First-principles data

Q: What does r²SCAN give for the (1 1 2) face of NbMnSi (Pnma, #62)?
A: The E_vac − E_F is 4.40 eV.